Computed values

Task: estimate the DFT-LDA result for NaLiBaGa2O2N2 [P2/m].
Answer: rigidity modulus 61 GPa and tensile modulus 153 GPa

Q: What does r2SCAN meta-GGA give for Mn4Ga3Ge [I4/mmm]?
A: The mean atomic volume is 14.2 A^3/atom.

Task: estimate the HSE06 hybrid DFT result for Cd4BeTe5 [I-4].
Answer: calculated direct band gap 1.98 eV

Task: estimate the r2SCAN meta-GGA result for Cd3Ga2Si2As2P2S4 [P2].
Answer: mean atomic volume 22.7 A^3/atom

Task: estimate the r²SCAN+rVV10 result for KMn2Bi2 [I4/mmm].
Answer: highest magnetic moment on any atom 4.20 μ_B, μ0M 0.00 T, Fermi-level spin polarization magnitude 0.00 % and FM stabilisation energy against the most favourable competing order -87 meV per magnetic atom

Q: What does r2SCAN meta-GGA give for a (110)-oriented Sr21La6O26 surface [Immm]?
A: The WF is 2.89 eV.

Task: estimate the a learned potential, quasi-harmonic to first order, on a structure that the potential relaxed and DFT didn't result for HfVCo [Imma].
Answer: αc (300 K, MLIP) 9.1 ppm/°C

Q: What does r2SCAN meta-GGA give for CaTeO3 [Pnma]?
A: The net magnetization is 0.00 Bohr magnetons per atom.

Task: estimate the G₀W₀@r²SCAN result for (C2H6)(CH4)(HCl)2(PBrF2) [P1] (gap: G0W0).
Answer: calculated G0W0 direct quasiparticle gap 8.76 eV

Task: estimate the r2SCAN meta-GGA result for Sc3S4 [C2/m].
Answer: mean atomic volume 20.1 A^3/atom

Q: What does HSE06 hybrid DFT give for Ca2H2Te [I4/mmm]?
A: The calculated energy band gap is 1.85 eV.

Q: What does Boltzmann equation in PET-MAD, on a structure that the potential relaxed and DFT didn't give for Li3Hf4Ni4In3Pb [R3m] (temperature: 300)?
A: The relative coherence contribution to the lattice thermal conductivity at 300 K (BTE, machine-learned potential) is 6.43 %, the Γ_4ph/Γ_total of heat-carrying modes (300 K, BTE, ML potential) is 6.8 %, the cutoff MFP giving half of the total lattice thermal conductivity at 300 K by the BTE with a machine-learned force field is 30.4 nm, the a-axis lattice thermal conductivity at 300 K (BTE, machine-learned potential) is 2.86 W m-1 K-1, the phononic thermal conductivity κph parallel to the crystallographic b axis at 300 K from the BTE with a machine learning potential (MLP) is 2.86 W m-1 K-1 and the c-axis lattice thermal conductivity at 300 K from the Boltzmann transport equation with a machine-learned potential is 2.70 W m-1 K-1.